Simulation summary

Crystal; Symmetry; Theory; Result
CdPt5P; P4/mmm; r2SCAN+SOC; computed band gap 0.00 eV
yttrium monoaluminate; Pnma; r2SCAN; highest Γ-point phonon frequency of the simulation cell 737.5 cm^-1